Simulation summary

With r2SCAN+rVV10, we obtain for a free-standing (011) film of 8 cation layers cut from polar orthorhombic (Pca21) ZrO2 (polar axis c, at -1.5% biaxial strain, bare, faces named by its polarization as cut) (remark: not checked against measurements; the film left that phase as it relaxed, and what it became depends on the search) a cation interlayer distance d_7,8, counted from the positive polar face of 1.185 Å.
Calculations on a free-standing (111) film of 8 cation layers cut from monoclinic (P21/c) Hf0.5Zr0.5O2 (Hf and Zr in alternate planes, in-plane lattice relaxed, with areas as cut, bare) with r2SCAN+rVV10 (remark: not checked against measurements) yield a separation of cation layers 7 and 8 (layer 1 at the face with the higher vacuum level) of 2.838 Å.
With r2SCAN+rVV10, we obtain for a Pca2_1 HfO2 (101) slab in vacuum (8 cation layers) (polar axis [001], H2O-covered surfaces (5 H2O/36 Å² each)) (remark: not checked against measurements; it may have no barrier to the lower form; only metastable) a cation interlayer distance d_7,8, counted from the positive polar face of 1.860 Å.